| Crystal | Symmetry | Theory | Remark | Highest-frequency Γ mode without LO–TO splitting [1/cm] |
|---|---|---|---|---|
| orthorhombic GaAgNi4 | Cmmm | MACE-MPA-0 (machine-learned potential) | without LO-TO splitting | 240 |